Computed values

We ran DFT-r2SCAN on a complex of Hf-site Sr and a Cu interstitial in m-HfO<sub>2</sub> (charge +1) (remark: such values missed their lab check) and found that its O 1s initial-state CLS (binding-energy scale, perfect-crystal reference) of one atom at a distance of 1.4 Å from the defect centre is 1.08 eV, its O 1s initial-state CLS (binding-energy scale, perfect-crystal reference) of one atom at a distance of 1.5 Å from the defect centre is 1.19 eV, its O 1s initial-state CLS (binding-energy scale, perfect-crystal reference) of one atom at a distance of 2.4 Å from the defect centre is -0.14 eV, its O 1s initial-state CLS (binding-energy scale, perfect-crystal reference) of one atom at a distance of 2.7 Å from the defect centre is -0.42 eV, its O 1s initial-state CLS (binding-energy scale, perfect-crystal reference) of one atom at a distance of 2.9 Å from the defect centre is -0.21 eV and its O 1s initial-state CLS (binding-energy scale, perfect-crystal reference) of one atom at a distance of 3.0 Å from the defect centre is 0.28 eV.